compound, space group, system, theory, result
monoclinic Ga2InNSb2, "Cm, No. 8", -, PET-OMat-S (machine-learned potential), heat of formation 0.05 eV per atom
tetragonal Cd5OSe4, "I-4m2, No. 119", -, DFT (r2SCAN), calculated minimum direct band gap 0.794 eV
trigonal TiWC, "P-3m1, No. 164", on the lattice of WMoC, DFT (PBEsol), "mean density of states in a window of roughly ±0.2 eV centred on EF 0.580 states/eV per atom; intraband plasma frequency ωp (isotropic average) 3.451 eV; in-plane Drude plasma frequency 3.834 eV; ħω_p,c 2.515 eV; orientation-averaged ρλ product 12.95 10⁻¹⁶ Ω m²; ρ0λ within the basal plane 10.79 10⁻¹⁶ Ω m²"
orthorhombic Al3Os2Mn, "Cmmm, No. 65", -, hybrid DFT (HSE06), mean density of states in a window of roughly ±0.4 eV centred on EF 0.206 states/eV per atom; maximum site-projected spin moment 3.929 μB